Calculated properties

crystal  space group  case  theory  remark  lowest principal value of the elastic dipole (positive if it expands the crystal) (charge +3, Fermi level at the valence band top) [eV]  middle principal value of the elastic dipole (positive if it expands the crystal) (charge +3, Fermi level at the valence band top) [eV]  highest principal value of the elastic dipole (positive if it expands the crystal) (charge +3, Fermi level at the valence band top) [eV]
θ-Al2O3  C2/m  interstitial Ga, in the lowest form on its migration path  DFT-r2SCAN  a rival form or path lies close; not checked against measurements  9.8  22.0  24.6